Calculated properties

Cu3AuLi16 in I4/m / HSEsol+SOC (remark: doubtful: it includes the strain energy of another functional's geometry) / ΔH_mix relative to AuLi4 (I4/m) and CuLi4 (I4/m) -0.361 meV/atom